an O vacancy with added H near the interface of amorphous Al2O3 on amorphous In3GaZn2O8, 0.4 Å into the amorphous In3GaZn2O8 from interface 1 by hybrid DFT (HSE06) (remark: one site in one model; one charge is only metastable; the glass itself may hold the carrier; the passivant doesn't stay bonded at the defect; its depth differs with its charge; this method missed its lab check) -> ε(+3/+1) − E_VBM, a-In3GaZn2O8 2.74 eV
V_O defect in the interface region of a-HfO2 on a-In3GaZn2O8, 2.0 Å into the amorphous HfO2 from interface 1, at a site bonded to 2 Hf + 1 Zn by DFT (r2SCAN) (remark: one site in one model; one charge is only metastable; not converged with the cell's size; a lower structure may be missing; the same calculation in HSE06 missed its lab check) -> ε(+2/0) − E_VBM, a-In3GaZn2O8 1.82 eV